Simulation summary

pair of bare Mo(110) and, as its reference, amorphous SiO2 with 4.1 OH/nm², initial uptake of MoCl5 after the inhibitor diethyl disulfide (100 Pa; a layer with a one-molecule gap in each cell wherever it stays), precursor at 10 Pa; transition-state theory on rev-vdW-DF2//r2SCAN+rVV10 (no better than guessing on published processes) (remark: this method missed its lab check on sticking probabilities; first steps on ideal surfaces, not a film's selectivity; one patch of a glass that a learned potential made; the slab has a lower form; this approach missed its lab check on selectivity; uptake on Mo(110) is rough; uptake on SiO2 may be too low); log10 of the uptake rate on Mo(110) over that on SiO2 (250 °C): 2.0; log10 of the uptake rate on Mo(110) over that on SiO2 (400 °C): 2.5; log10 of the uptake rate on Mo(110) over that on SiO2 (550 °C): 2.8